First-principles data

Formula, Space group, System, Theory, Remark, Formation enthalpy [eV]
ordered Hf0.5Ti0.5O2, "Pc, No. 7", "neutral vacancy on the oxygen sublattice (next to 2 Hf and 2 Ti), 24 atoms per supercell, pure elements as reference", AM05, doubtful: it includes the strain energy of another functional's geometry, 5.74
Zn3Cd2MgO6, "P3m1, No. 156", "neutral magnesium self-interstitial, 36 atoms per supercell, pure elements as reference", PBE+D4, doubtful: it includes the strain energy of another functional's geometry, -1.01
MoW2S4Se2, -, "neutral selenium antisite on the tungsten site (next to 4 S and 2 Se) in a sheet, 27 atoms per supercell, pure elements as reference", DFT (PBE), doubtful: it includes the strain energy of another functional's geometry, 6.50
C15 NbCr2, Fd-3m, "neutral Cr-on-Nb antisite, 24-atom cell, Nb-rich", r2SCAN meta-GGA, -, 0.79
ordered Zn0.5Cd0.5Se, "R3m, No. 160", "neutral vacancy on the zinc sublattice, 28 atoms per supercell, pure elements as reference", vdW-DF-C09, doubtful: it includes the strain energy of another functional's geometry, 2.97
B2NAs, "Pm, No. 6", "neutral vacancy on the arsenic sublattice (site 1 of 3), 24 atoms per supercell, pure elements as reference", DFT-LDA, doubtful: it includes the strain energy of another functional's geometry, 3.22
Al3Ga4As7, "Cm, No. 8", "neutral vacancy on the gallium sublattice (site 3 of 4), 42 atoms per supercell, pure elements as reference", MACE-MPA-0 (machine-learned potential), -, 2.75
hexagonal lithium iodate, -, "neutral lithium antisite on the iodine site, 30 atoms per supercell, pure elements as reference", DFT (PBE), -, 3.00
ordered AlP0.25As0.75, "Amm2, No. 38", "neutral vacancy on the aluminum sublattice (next to 2 As and 2 P), 32 atoms per supercell, pure elements as reference", SevenNet-0 (machine-learned potential), -, 2.76
SnGeSi10, Cm, "neutral Si vacancy (site 2 of 6), 36-atom cell, from the pure elements", DFT-LDA, doubtful: it includes the strain energy of another functional's geometry, 2.35
In2GaAlN4, Cm, "neutral N vacancy (site 6 of 8), 32-atom cell, from the pure elements", PET-OMat-S (machine-learned potential), -, 2.32
In3Ga3PAs5, R3, "neutral As vacancy (site 3 of 3), 24-atom cell, from the pure elements", PBE+D4, doubtful: it includes the strain energy of another functional's geometry, 2.60
argutite (germanium dioxide), -, "neutral vacancy on the germanium sublattice, in the oxygen-rich limit, using a cell of 24 atoms", DFT-LDA, doubtful: it includes the strain energy of another functional's geometry, 6.02
copper chromium disulfide, "R3m, No. 160", "neutral vacancy on the sulfur sublattice (4-fold site), 28 atoms per supercell, pure elements as reference", PET-OMat-S (machine-learned potential), -, 3.49
PbAl2SnO6, R3, "neutral Sn vacancy, 40-atom cell, from the pure elements", SevenNet-0 (machine-learned potential), doubtful, 4.42
lanthanum hexaboride, "Pm-3m, No. 221", "neutral lanthanum self-interstitial, in the boron-rich limit, using a cell of 28 atoms", rSCAN, doubtful: it includes the strain energy of another functional's geometry, 15.58